Calculated properties

AlSiS [R-3m], +1.5% biaxial strain in the (0001) plane; PBEsol on HSE06 bands + spin-orbit coupling; electron mobility at 300 K (in the strained plane, on average) 64.02 cm²/(V s); hole mobility at 300 K (mean over directions) 81.30 cm²/(V s); hole mobility at 300 K (in the strained plane, on average) 121.9 cm²/(V s)
half-Heusler TaIrGe, +0.8% biaxial strain in the (110) plane; PBEsol on HSE06 bands + spin-orbit coupling (remark: doubtful: the result may have an error that comes from the set-up or the analysis); electron mobility at 300 K (in the strained plane, on average) 509.4 cm²/(V s); electron mobility at 300 K (normal to the strained plane) 513.2 cm²/(V s)